Formula, Space group, System, Functional, Result, measured
PbS, "Amm2, #38", -, HSE06, computed energy band gap 0.4 eV, PbS (Fm-3m): band gap 0.41 eV (direct)
Ag8SbP2, "C2/m, #12", -, r2SCAN, mean distance between the silver site and the 2 closest atoms 2.622 Å, -
CoPtCu6, P-6m2, on the lattice of CoPtNi6, r2SCAN, N(E) within ~0.2 eV of EF 0.514 states/eV per atom; spin polarization near the Fermi level -38.77 %; Voigt–Reuss–Hill shear modulus 65.32 GPa; Young's modulus (Voigt–Reuss–Hill average) 179.8 GPa; elastic stiffness c11 345.8 GPa; elastic stiffness c12 234.4 GPa, -
BaLaFeSnO6, Pc, spins ferromagnetic, r2SCAN, largest local spin magnetic moment μ_spin 4.044 Bohr magnetons, -